At the HSE06 level, the (110) facet of SrCuGe [I41md, tetragonal] (slab thickness = 4.6 Å) shows a near-Fermi-level density of states (DOS, window half-width ≈ 0.2 eV) of 0.299 states/eV per atom.

At the HSE06 level, a neutral vacancy on the Ru sublattice (VRu) (next to 8 Al, 1 Ni and 5 Ru) in Ru3CoNi2Al6 [Amm2, orthorhombic] (24-atom simulation cell) shows a near-Fermi-level density of states (DOS, window half-width ≈ 0.4 eV) of 0.201 states/eV per atom.

According to optB88-vdW, Mn2Co4Au2N [I4/mmm, tetragonal] has a near-Fermi-level density of states (DOS, window half-width ≈ 0.4 eV) of 0.863 states/eV per atom, a spin polarization near E_F of -13.95 % and a largest single-site spin moment (m_max) of 2.793 Bohr magnetons.

According to r2SCAN, B substituting for O in Zr3O [R-3c] (1 in 8) has a near-Fermi-level density of states (DOS, window half-width ≈ 0.4 eV) of 0.615 states/eV per atom.

According to r2SCAN, Hf substituting for Ta (HfTa) (3-fold site) in Ta3AlC2 MAX phase (1 of 24 replaced) has an energy of substitution of -0.37 eV.

According to r2SCAN, the (100) facet of TlInSe [C2/m, monoclinic] (slab thickness = 21.6 Å) has a near-Fermi-level density of states (DOS, window half-width ≈ 0.2 eV) of 0.102 states/eV per atom.

At the PET-OMAD-S (machine-learned potential) level, Mg substituting for Ag (MgAg) in TiAg2Al9 [P4/mmm, tetragonal] (1 of 8 replaced) shows an energy of substitution of -0.02 eV.

At the HSE12 level, germanium ditelluride [I-42d, tetragonal] shows a computed direct band gap of 1.029 eV.